DFT results

1. silica (SiO2) (space group I4_1/amd): LDA (remark: doubtful: it includes the strain energy of another functional's geometry) relative energy E_rel (reference: C2/c structure) 5.60 meV atom⁻¹